First-principles data

- Cr₈Ru [I4/mmm]: HSE12 calculated energy band gap 0.0 eV
- Zr₂TiTe₆, neutral Ti(Zr) in a sheet, 27-atom simulation cell, with respect to the elemental phases: PBEsol ΔEf 0.6 eV
- RhNi [I41/amd], (100) surface, 3.6 Å film: PBEsol average distance from each atom to its closest neighbor 2.440 Å, slab thickness between the outermost nuclei 1.715 Å, smallest interatomic separation 2.430 Å
- PuSb₂ [Cmce]: PBEsol+SOC DOS within ~0.4 eV of EF 1.774 states/eV per atom, max. atomic spin moment ms 4.582 Bohr magnetons, largest orbital moment magnitude on any atom 2.464 Bohr magnetons
- ScFeGa3 [Pm-3m], Zn substituting for Ga (10-fold site), 1 in 18: PBEsol substitution energy 0.4 eV
- In₂CrTeO₈(010) [Cmmm], 6.9 Å slab: r²SCAN+rVV10 (remark: doubtful: it includes the strain energy of another functional's geometry) surface energy per unit area 0.8 J/m^2
- AgSbS₂(100) [Pnma], 9.3 Å slab: PBEsol conduction band minimum below the vacuum level 4.7 eV
- Ti₃Sb(101) [I4/mcm], 9.3 Å slab: LDA (remark: doubtful: it includes the strain energy of another functional's geometry) surface energy per unit area 1.8 J/m^2
- 2H-BaNiO₃ [P6₃/mmc], Cd(Ni), on 1 of 6 sublattice sites: SOGGA (remark: doubtful: the moment doesn't fit the electron count, so bands are partly filled on this k-mesh) total spin magnetic moment of the cell 1.849 Bohr magnetons, max. atomic spin moment ms 0.156 Bohr magnetons
- TaCo₅ [Cmmm]: PET-OMat-S (machine-learned potential) volume 12 Å^3/atom
- Zr₄V₃Fe₃W₂ [R3̄m]: PBEsol volume 16 Å^3/atom
- Ti₁₃Ni₂ [P1̄]: LDA DOS within ~0.4 eV of EF 1.357 states/eV per atom
- Ti₃TaGe₂Si₆ [C222], neutral V(Ti) (next to 4 Ge and 6 Si), 48-atom simulation cell, with respect to the elemental phases: BEEF-vdW (remark: doubtful: it includes the strain energy of another functional's geometry) ΔEf 3.4 eV
- WRu₂Zn(110) [Fm3̄m], 8.6 Å slab: BLYP DOS within ~0.2 eV of EF 0.632 states/eV per atom
- TiW₂(001) [I4/mmm], 19.0 Å slab: r²SCAN E_vac − EF 4.0 eV
- K₂LiBO₃ [C2], neutral V(K) (14-fold site), supercell of 28 atoms: r²SCAN total spin magnetic moment of the cell 1 Bohr magnetons, max. atomic spin moment ms 0.128 Bohr magnetons
- BaBF₅(100) [Pmn2₁], 7.4 Å slab: HSE06 calculated direct band gap 8.307 eV
- K2NiF4-type Sr₂VO₄(100), 3.8 Å slab: HSE06 (remark: doubtful: this k-mesh is coarse for a metal) E_vac − EF 2.5 eV
- PdCuZn2 [P4/mmm], Ag substituting for Pd, 1 in 8: PBEsol DOS within ~0.4 eV of EF 0.312 states/eV per atom
- ZrTiSnS₆, Br(S) (site 1 of 2) in a sheet, on 1 of 24 sublattice sites: HSEsol E_vac − E_VBM 6.0 eV
- Mg₃S₂Se [Cm]: HSE06+BSE refractive index n at 589 nm with electron-hole interaction 2.269
- Zr₂InS₄ [P2/m], neutral V(Zr) (site 1 of 2), 28-atom simulation cell, with respect to the elemental phases: PET-OMAD-S (machine-learned potential) ΔEf 4.1 eV
- ScNi2Sb [Fm-3m], (110) surface, 8.7 Å film: r²SCAN (remark: doubtful: it includes the strain energy of another functional's geometry) surface energy per unit area 1.1 J/m^2
- La₄N₂Se₃ [C2/c], Cl(Se) (14-fold site), on 1 of 12 sublattice sites: PBEsol substitution energy -0.2 eV